Computed values

* CaMgS$_{2}$ (space group P4/mmm), +3.6% biaxial (001) strain at constant perpendicular cell length: PBEsol strain-induced change in total energy 24.75 meV atom⁻¹, average in-plane stress (tensile positive) 4.967 GPa